Calculated properties

1. m-ZrO2(-111) fluorinated to 18.0 F per nm², reaction Zr* + 4 F* + 2 Hacnac(g) → Zr vacancy + ZrF2(acnac)2(g) + 2 HF(g) (acnac = 4-iminopent-2-en-2-olate) at a top Zr atom (originally bonded to 6 F; already out on the surface, 6.4 Å from its lattice site), rebuilt surface, 1.33 nm² simulation cell: ωB97M-V//r2SCAN+rVV10 (remark: r2SCAN+rVV10 missed its lab check on which materials etch; the surface has many rebuilt forms, and lower ones may exist; the surface is metastable, as it has a lower form) overall ΔE per removed atom 2.34 eV